Computed values

With r²SCAN+rVV10, we obtain for Ti3Co3SiGe2 [P-62c] (remark: doubtful: it includes the strain energy of another functional's geometry) a ΔE vs. P-6 order of 2.983 meV atom⁻¹.

Calculations on chromium niobium vanadium nitride (CrNbVN3) [P-62m] with revPBE (remark: doubtful: it includes the strain energy of another functional's geometry) yield a ΔE vs. P-6 order of -1.379 meV atom⁻¹.